Simulation summary

| crystal | space group | method | N(E) within ~0.4 eV of EF [states/eV per atom] |
|---|---|---|---|
| Hf4NbC4N | R-3m | DFT (PBEsol) | 0.230 |